Calculated properties

Compound	Symmetry	Method	Shear modulus G [GPa]	Young's modulus (Y) [GPa]
orthorhombic Tc$_2$Y	Pnma	r2SCAN	27	76